Re2Co21B6 (Fm-3m, #225) by r2SCAN meta-GGA -> maximum on-site magnetic moment 2.11 μ_B, net magnetization 0.99 T, absolute spin polarisation at the Fermi level 56 %, energy of the lowest non-ferromagnetic order relative to the ferromagnetic state 19 meV per magnetic atom